trigonal AlCo2Pb2 [P-3m1, No. 164], neutral Al monovacancy, 30-atom cell
functional: DFT-LDA
remark: doubtful
net spin magnetic moment per cell: 2.854 Bohr magnetons
largest local magnetic moment (spin contribution): 0.530 Bohr magnetons

CsCaH3 [R-3m], neutral H vacancy, under -1% of biaxial strain in the (111) plane (on the ordered crystal's own axes), 45-atom cell
functional: PW91
remark: doubtful
net spin magnetic moment per cell: 0.000 Bohr magnetons
largest local magnetic moment (spin contribution): 0.000 Bohr magnetons

trigonal Al4SSeTe2 [P3m1, No. 156], Ge at the Al position (site 2 of 4), 1 in 16
functional: DFT (PBEsol)
remark: doubtful
net spin magnetic moment per cell: 0.306 Bohr magnetons
largest local magnetic moment (spin contribution): 0.031 Bohr magnetons

cubic Mg3O4Zn [Pm-3m, No. 221], neutral Mg monovacancy, 32-atom cell
functional: r2SCAN meta-GGA
remark: doubtful: the moment doesn't fit the electron count, so bands are partly filled on this k-mesh
net spin magnetic moment per cell: 0.871 Bohr magnetons
largest local magnetic moment (spin contribution): 0.058 Bohr magnetons